Computed values

crystal; case; functional; remark; lower rhodium net Bader charge per unit area [e/nm²]; Bader charge per area on the TiN (positive = electron deficit) [e/nm²]; upper rhodium net Bader charge per unit area [e/nm²]
fcc Rh(001) / 4 atomic planes of rock-salt TiN(001) / fcc Rh(001) junction; listed from the bottom up, matched at 5:4:5 surface cells, strained by up to 0.3%, each crystal's close-packed rows turned from the last one's by 27° then 27°; r2SCAN; an idealized interface; -2.6; 5.1; -2.6